Compound & Space group & System & expt. & Method & Remark & Conduction band minimum below the vacuum level [eV] \\
\hline
UBaO4 & Pbcm & (010) face, terminated by half a layer of O, with Ba beneath, from the bulk band edges & - & r²SCAN & - & 2.61 \\
RbK2TbV2O8 & P-3m1 & (0001) surface, ending in half a plane of Rb over O, from the bulk band edges & - & r²SCAN & 4f levels left out & 2.44 \\
Al2Cu2TeS3 & C2 & (20-1) face, Cu-terminated, with S beneath, from the bulk band edges & - & HSE & - & 3.57 \\
RuBa2F8 & C2/m & (20-1) face, F-terminated, with F and Ba beneath, from the bulk band edges & - & HSE & - & 5.37 \\
B2SeS2 & I4_1md & (100) face, terminated by B (out of BS), with S (out of BS) and B2Se2S2 beneath, from the bulk band edges & - & r²SCAN & - & 3.70 \\
NaMnC3N3 & R-3 & (11-20) face, terminated by N (out of CN2), with C, N, CN (out of CN2), C, Na2Mn2, C and CN2 beneath, from the bulk band edges & - & HSE & - & 4.47 \\
CaB3O3(OH)5·H2O & P-1 & (010) face, H-terminated, with O2H beneath, from the bulk band edges & - & HSE & - & 0.61 \\
SiO2 & Fd-3m & (100) surface, ending in half a plane of O over Si, from the bulk band edges & SiO2 (amorphous): electron affinity = 0.9 eV (298 K) & HSE & - & 1.15 \\
NbHoO4 & C2/c & (11-1) face, O-terminated, with Ho beneath, from the bulk band edges & - & HSE & 4f levels left out & 1.43 \\
MgCN2 & R-3m & (01-12) surface, ending in N over MgC, from the bulk band edges & - & r²SCAN & - & 1.34 \\
AgSiF5 & C2/c & (010) surface, ending in 2 F over Ag, from the bulk band edges & - & HSE & - & 3.17 \\
SrV3O8 & C2/m & (001) surface, ending in half a plane of Sr over O, from the bulk band edges & - & HSE & - & 3.19 \\
titanite-type AlCaSiO4F & - & (110) face, SiO-terminated, with O beneath, from the bulk band edges & - & HSE & - & 3.06 \\
FeSO4 & Pnma & (100) surface, ending in half a plane of Fe over 3 O, from the bulk band edges & - & r2SCAN+U & - & 2.61 \\
CdHgSe2 & I-42d & (102) face, CdHgSe2-terminated, with CdHgSe2 beneath, from the bulk band edges & - & HSE & - & 5.33 \\
AlVO4 & P-1 & (010) surface, ending in O over AlVO (out of Al2VO2), O and O, from the bulk band edges & - & r²SCAN & - & 4.40 \\